La1 Ru1 Si2 [P21/m, #11], structure optimized with r2SCAN, axes chosen so that c > a > b; r2SCAN + Boltzmann transport with a constant mean free path (remark: not checked against measurements); [ρ(B) − ρ(0)]/ρ(0) (orbital, B ⊥ J, mean of three axes, Bλ = 100 T nm): 1.2 %; [ρ(B) − ρ(0)]/ρ(0) (orbital, B ⊥ J, mean of three axes, Bλ = 1000 T nm): 32 %; orbital Δρ/ρ (B ∥ I, three-axis average, Bℓ = 100 T nm): 0.61 %; orbital Δρ/ρ (B ∥ I, three-axis average, Bℓ = 1000 T nm): 14 %
ZrB12 (zirconium dodecaboride) [Fm-3m, #225], r2SCAN-relaxed structure; LAK + Boltzmann transport with a constant mean free path (remark: not checked against measurements); [ρ(B) − ρ(0)]/ρ(0) (orbital, B ⊥ J, mean of three axes, Bλ = 100 T nm): 0.26 %; [ρ(B) − ρ(0)]/ρ(0) (orbital, B ⊥ J, mean of three axes, Bλ = 1000 T nm): 12 %; orbital Δρ/ρ (B ∥ I, three-axis average, Bℓ = 100 T nm): 0.13 %; orbital Δρ/ρ (B ∥ I, three-axis average, Bℓ = 1000 T nm): 5.5 %
Au2 La1 [P6/mmm, #191], r2SCAN-relaxed structure; PBEsol + Boltzmann transport with a constant mean free path (remark: not checked against measurements; the lattice has imaginary phonons at 295 K in one or more functionals); [ρ(B) − ρ(0)]/ρ(0) (orbital, B ⊥ J, mean of three axes, Bλ = 100 T nm): 1.0 %; [ρ(B) − ρ(0)]/ρ(0) (orbital, B ⊥ J, mean of three axes, Bλ = 1000 T nm): 37 %; orbital Δρ/ρ (B ∥ I, three-axis average, Bℓ = 100 T nm): 0.43 %; orbital Δρ/ρ (B ∥ I, three-axis average, Bℓ = 1000 T nm): 8.5 %
In1 Pd3 [Pm-3m, #221], r2SCAN-relaxed structure; PBEsol + Boltzmann transport with a constant mean free path (remark: not checked against measurements); [ρ(B) − ρ(0)]/ρ(0) (orbital, B ⊥ J, mean of three axes, Bλ = 100 T nm): 1.5 %; [ρ(B) − ρ(0)]/ρ(0) (orbital, B ⊥ J, mean of three axes, Bλ = 1000 T nm): 38 %; orbital Δρ/ρ (B ∥ I, three-axis average, Bℓ = 100 T nm): 0.67 %; orbital Δρ/ρ (B ∥ I, three-axis average, Bℓ = 1000 T nm): 14 %
Ba1 Mo3 Se3 [P63/m, #176], r2SCAN-relaxed structure; PBEsol + Boltzmann transport with a constant mean free path (remark: not checked against measurements); [ρ(B) − ρ(0)]/ρ(0) (orbital, B ⊥ J, mean of three axes, Bλ = 100 T nm): 2.7 %; [ρ(B) − ρ(0)]/ρ(0) (orbital, B ⊥ J, mean of three axes, Bλ = 1000 T nm): 59 %; orbital Δρ/ρ (B ∥ I, three-axis average, Bℓ = 100 T nm): 1.3 %; orbital Δρ/ρ (B ∥ I, three-axis average, Bℓ = 1000 T nm): 23 %
lacunar spinel GaNb4S8, r2SCAN-relaxed structure; HSE06 + Boltzmann transport with a constant mean free path (remark: not checked against measurements); [ρ(B) − ρ(0)]/ρ(0) (orbital, B ⊥ J, mean of three axes, Bλ = 100 T nm): 0.82 %; [ρ(B) − ρ(0)]/ρ(0) (orbital, B ⊥ J, mean of three axes, Bλ = 1000 T nm): 27 %; orbital Δρ/ρ (B ∥ I, three-axis average, Bℓ = 100 T nm): 0.11 %; orbital Δρ/ρ (B ∥ I, three-axis average, Bℓ = 1000 T nm): 1.6 %
CuAl2-type Zr2Ni, r2SCAN-relaxed structure; r2SCAN + SOC + Boltzmann transport with a constant mean free path (remark: not checked against measurements); [ρ(B) − ρ(0)]/ρ(0) (orbital, B ⊥ J, mean of three axes, Bλ = 100 T nm): 3.0 %; [ρ(B) − ρ(0)]/ρ(0) (orbital, B ⊥ J, mean of three axes, Bλ = 1000 T nm): 76 %; orbital Δρ/ρ (B ∥ I, three-axis average, Bℓ = 100 T nm): 1.5 %; orbital Δρ/ρ (B ∥ I, three-axis average, Bℓ = 1000 T nm): 31 %
α-gold monoselenide, r2SCAN-relaxed structure, b < c < a; r2SCAN + SOC + Boltzmann transport with a constant mean free path (remark: not checked against measurements; without dispersion, so weakly bound layers or chains may lie too far apart); [ρ(B) − ρ(0)]/ρ(0) (orbital, B ⊥ J, mean of three axes, Bλ = 100 T nm): 1.2 %; [ρ(B) − ρ(0)]/ρ(0) (orbital, B ⊥ J, mean of three axes, Bλ = 1000 T nm): 93 %; orbital Δρ/ρ (B ∥ I, three-axis average, Bℓ = 100 T nm): 0.38 %; orbital Δρ/ρ (B ∥ I, three-axis average, Bℓ = 1000 T nm): 8.0 %
Pd1 Y1 Zn1 [Pnma, #62], structure optimized with r2SCAN, axes chosen so that c > a > b; PBEsol + Boltzmann transport with a constant mean free path (remark: not checked against measurements); [ρ(B) − ρ(0)]/ρ(0) (orbital, B ⊥ J, mean of three axes, Bλ = 100 T nm): 2.1 %; [ρ(B) − ρ(0)]/ρ(0) (orbital, B ⊥ J, mean of three axes, Bλ = 1000 T nm): 52 %; orbital Δρ/ρ (B ∥ I, three-axis average, Bℓ = 100 T nm): 1.0 %; orbital Δρ/ρ (B ∥ I, three-axis average, Bℓ = 1000 T nm): 19 %
Ba1 Pd1 Si3 [I4mm, #107], r2SCAN-relaxed structure; PBEsol + Boltzmann transport with a constant mean free path (remark: not checked against measurements); [ρ(B) − ρ(0)]/ρ(0) (orbital, B ⊥ J, mean of three axes, Bλ = 100 T nm): 1.3 %; [ρ(B) − ρ(0)]/ρ(0) (orbital, B ⊥ J, mean of three axes, Bλ = 1000 T nm): 37 %; orbital Δρ/ρ (B ∥ I, three-axis average, Bℓ = 100 T nm): 0.67 %; orbital Δρ/ρ (B ∥ I, three-axis average, Bℓ = 1000 T nm): 15 %
Ni1 P2 Zr1 [P4/nmm, #129], r2SCAN-relaxed structure; r2SCAN + Boltzmann transport with a constant mean free path (remark: not checked against measurements); [ρ(B) − ρ(0)]/ρ(0) (orbital, B ⊥ J, mean of three axes, Bλ = 100 T nm): 2.8 %; [ρ(B) − ρ(0)]/ρ(0) (orbital, B ⊥ J, mean of three axes, Bλ = 1000 T nm): 76 %; orbital Δρ/ρ (B ∥ I, three-axis average, Bℓ = 100 T nm): 1.7 %; orbital Δρ/ρ (B ∥ I, three-axis average, Bℓ = 1000 T nm): 21 %
Zr5RuSb3 [P63/mcm], r2SCAN structure; HSE06 + Boltzmann transport with a constant mean free path (remark: not checked against measurements); [ρ(B) − ρ(0)]/ρ(0) (orbital, B ⊥ J, mean of three axes, Bλ = 100 T nm): 6.0 %; [ρ(B) − ρ(0)]/ρ(0) (orbital, B ⊥ J, mean of three axes, Bλ = 1000 T nm): 110 %; orbital Δρ/ρ (B ∥ I, three-axis average, Bℓ = 100 T nm): 3.7 %; orbital Δρ/ρ (B ∥ I, three-axis average, Bℓ = 1000 T nm): 42 %
Se3 Ta2 [P21/m, #11], structure optimized with r2SCAN, axes chosen so that c > a > b; r2SCAN + Boltzmann transport with a constant mean free path (remark: not checked against measurements); [ρ(B) − ρ(0)]/ρ(0) (orbital, B ⊥ J, mean of three axes, Bλ = 100 T nm): 3.6 %; [ρ(B) − ρ(0)]/ρ(0) (orbital, B ⊥ J, mean of three axes, Bλ = 1000 T nm): 91 %; orbital Δρ/ρ (B ∥ I, three-axis average, Bℓ = 100 T nm): 2.0 %; orbital Δρ/ρ (B ∥ I, three-axis average, Bℓ = 1000 T nm): 35 %
K2 Mg5 Sn3 [I4/mmm, #139], r2SCAN-relaxed structure; r2SCAN + SOC + Boltzmann transport with a constant mean free path (remark: not checked against measurements); [ρ(B) − ρ(0)]/ρ(0) (orbital, B ⊥ J, mean of three axes, Bλ = 100 T nm): 5.7 %; [ρ(B) − ρ(0)]/ρ(0) (orbital, B ⊥ J, mean of three axes, Bλ = 1000 T nm): 170 %; orbital Δρ/ρ (B ∥ I, three-axis average, Bℓ = 100 T nm): 1.5 %; orbital Δρ/ρ (B ∥ I, three-axis average, Bℓ = 1000 T nm): 17 %
NiAs-type RhBi [P63/mmc, #194], r2SCAN-relaxed structure; LAK + Boltzmann transport with a constant mean free path (remark: not checked against measurements; the lattice has imaginary phonons at 295 K in one or more functionals); [ρ(B) − ρ(0)]/ρ(0) (orbital, B ⊥ J, mean of three axes, Bλ = 100 T nm): 1.1 %; [ρ(B) − ρ(0)]/ρ(0) (orbital, B ⊥ J, mean of three axes, Bλ = 1000 T nm): 25 %; orbital Δρ/ρ (B ∥ I, three-axis average, Bℓ = 100 T nm): 0.80 %; orbital Δρ/ρ (B ∥ I, three-axis average, Bℓ = 1000 T nm): 13 %
As1 Cu1 Hf1 Si1 [P4/nmm, #129], r2SCAN-relaxed structure; r2SCAN + SOC + Boltzmann transport with a constant mean free path (remark: not checked against measurements); [ρ(B) − ρ(0)]/ρ(0) (orbital, B ⊥ J, mean of three axes, Bλ = 100 T nm): 2.9 %; [ρ(B) − ρ(0)]/ρ(0) (orbital, B ⊥ J, mean of three axes, Bλ = 1000 T nm): 100 %; orbital Δρ/ρ (B ∥ I, three-axis average, Bℓ = 100 T nm): 1.5 %; orbital Δρ/ρ (B ∥ I, three-axis average, Bℓ = 1000 T nm): 46 %
Au1 Ga1 [Pnma, #62], structure optimized with r2SCAN, axes chosen so that c > a > b; LAK + Boltzmann transport with a constant mean free path (remark: not checked against measurements); [ρ(B) − ρ(0)]/ρ(0) (orbital, B ⊥ J, mean of three axes, Bλ = 100 T nm): 1.9 %; [ρ(B) − ρ(0)]/ρ(0) (orbital, B ⊥ J, mean of three axes, Bλ = 1000 T nm): 43 %; orbital Δρ/ρ (B ∥ I, three-axis average, Bℓ = 100 T nm): 0.82 %; orbital Δρ/ρ (B ∥ I, three-axis average, Bℓ = 1000 T nm): 16 %
Fe2P-type Pt2Ge [P-62m, #189], r2SCAN-relaxed structure; LAK + Boltzmann transport with a constant mean free path (remark: not checked against measurements); [ρ(B) − ρ(0)]/ρ(0) (orbital, B ⊥ J, mean of three axes, Bλ = 100 T nm): 1.7 %; [ρ(B) − ρ(0)]/ρ(0) (orbital, B ⊥ J, mean of three axes, Bλ = 1000 T nm): 52 %; orbital Δρ/ρ (B ∥ I, three-axis average, Bℓ = 100 T nm): 0.51 %; orbital Δρ/ρ (B ∥ I, three-axis average, Bℓ = 1000 T nm): 12 %